{"compound": "Zr₂Ir₂SiGe", "space_group": "Pmn2₁, no. 31", "method": "PBEsol", "DOS near EF (about ±0.4 eV) [states/eV per atom]": 0.540, "VRH shear modulus G [GPa]": 108.7, "Young's modulus (Voigt–Reuss–Hill average) [GPa]": 278.2, "maximum zone-centre vibrational frequency of the computational cell [cm-1]": 379.4, "enthalpy of mixing ΔH_mix from the Pnma end members ZrIrGe and ZrIrSi [meV atom⁻¹]": 0.600, "Poisson's ratio (Hill)": 0.280}